Simulation summary

When TiTaCr4 in F-43m, cubic is calculated with DFT-r2SCAN, the formation energy is 0.05 eV per atom.
When orthorhombic cobalt ditelluride is calculated with DFT-r2SCAN, the formation energy is -0.17 eV per atom. As measured, it has a formation enthalpy of -19.5 kcal/mol (measured at 603-723 K, corrected to 298 K with estimated heat capacity change, emf cell).
When Tm2GeTe4 in P2/c, monoclinic is calculated with r²SCAN+rVV10, the formation energy is -1.11 eV per atom.
When NiCu6Sn in Pmmn is calculated with DFT-r2SCAN, the formation energy is -0.02 eV per atom.